Simulation summary

DFT (PBE) run on NaSc3HgSb2As2 (Cmm2, no. 35) finished: As–neighbour distance averaged over the 5 closest atoms = 2.730 Å
DFT-LDA run on Hf2Si (I4/mcm), neutral Si vacancy, 24-atom cell, Si-rich finished: ΔE_f = 3.86 eV
DFT (PBE) run on SnSi2CGe2 (Imm2, no. 44) finished: formation energy from the elements = 0.20 eV atom⁻¹
DFT (PBEsol) run on NbPSe (Immm, no. 71), (100) face, thickness t = 6.9 Å finished: surface energy per unit area = 1.44 J m⁻²
DFT (PBE) run on Hf2CN (C2/m, no. 12), (100) face, thickness t = 9.7 Å finished: surface energy per unit area = 3.27 J m⁻²
LAK run on LiAlO2 (P41212), (001) surface, 9.4 Å film finished: valence band maximum below the vacuum level = 6.68 eV
PET-OMat-S (machine-learned potential) run on boron nitride (BN) (P-6m2, no. 187), nanosheet, 4 layers thick (remark: doubtful: it includes the strain energy of another functional's geometry) finished: cleaving energy = -0.08 J m⁻²
DFT (PBEsol) run on NaTl (Fd-3m), (001) surface, 9.6 Å film (remark: doubtful: it includes the strain energy of another functional's geometry) finished: surface energy per unit area = 0.44 J m⁻²
DFT (PBEsol) run on Al2InF9 (P-3m1, no. 164) finished: Hill-averaged shear modulus G_H = 55.09 GPa, isotropic Young's modulus in the Voigt–Reuss–Hill (VRH) scheme = 142.5 GPa, highest Gamma-point phonon wavenumber of the calculated cell = 730.7 cm⁻¹, VRH Poisson's ratio = 0.293, polycrystalline longitudinal elastic wave velocity v_l = 7.380 km s⁻¹, transverse wave speed c_T in a polycrystalline solid = 3.990 km s⁻¹
DFT-LDA run on ordered AlP0.5Sb0.5 (Cm, no. 8) (remark: doubtful: it includes the strain energy of another functional's geometry) finished: formation energy from the elements = -0.33 eV atom⁻¹
rev-vdW-DF2 run on Sn5SiGe6 (P3m1) finished: elastic stiffness constant C33 = 89.71 GPa, elastic stiffness constant C44 = 24.61 GPa, VRH Poisson's ratio = 0.252, Vickers hardness predicted by an empirical model = 4.016 GPa
DFT (PBE) run on cadmium telluride (CdTe), (110) face, thickness t = 9.3 Å (remark: doubtful: it includes the strain energy of another functional's geometry) finished: surface energy per unit area = 0.19 J m⁻²
r2SCAN+rVV10 run on SnGeSeTe (R3m, no. 160), (11-20) face, thickness t = 19.1 Å (remark: doubtful: it includes the strain energy of another functional's geometry) finished: surface energy per unit area = 0.45 J m⁻²
DFT (r2SCAN) run on Mg3SSeTe (P3m1, no. 156), (11-20) face, thickness t = 4.3 Å finished: electron affinity χ = 2.89 eV
PBE+D3(BJ) run on SnPtSSe3 (P3m1, no. 156), S-site P, 1 of 4 replaced finished: average DOS within approximately ±0.4 eV of the Fermi level = 0.188 states/eV per atom
r2SCAN+rVV10 run on HfTiGe2Si2 (F222, no. 22), (110) face, thickness t = 4.3 Å finished: E_vac − E_F = 4.16 eV
DFT (PBEsol) run on MnP-type zirconium monotelluride (Pnma, no. 62), (001) face, thickness t = 3.5 Å (remark: doubtful: it includes the strain energy of another functional's geometry) finished: surface energy per unit area = 1.25 J m⁻²
hybrid DFT (HSE06) run on InGaAl4N6 (Cm) finished: calculated band-gap energy = 3.60 eV
SevenNet-l3i5 (machine-learned potential) run on CuAlF4 (Cmmm, no. 65) (remark: doubtful: it relaxed to a cell whose proportions differ from the given one's by over 8%) finished: cell volume per atom = 12.5 A^3/atom
PET-OMat-S (machine-learned potential) run on Zr3VO8 (Immm), (001) surface, 6.8 Å film finished: surface energy per unit area = 0.51 J m⁻²
DFT (PBEsol) run on delafossite cuprous aluminate (R-3m, no. 166), Cu-site Zn, 1 of 7 replaced finished: substitutional energy = 0.63 eV
DFT (r2SCAN) run on PdSn4 (Ccce, no. 68) finished: average DOS within approximately ±0.2 eV of the Fermi level = 0.319 states/eV per atom
DFT (PBE) run on δ-dinickel silicide, (010) face, thickness t = 7.4 Å (remark: doubtful: it includes the strain energy of another functional's geometry) finished: surface energy per unit area = 2.05 J m⁻²
DFT (r2SCAN) run on ordered Ta0.5Nb0.5N (Imm2, no. 44), N-site C (next to 4 Nb and 2 Ta), 1 of 16 replaced finished: cell length a = 2.949 Å, cell parameter along the b axis = 11.51 Å, c lattice constant = 5.115 Å, average distance from the dopant site to its 6 nearest neighbors = 2.220 Å, volume change per atom = 0.293 %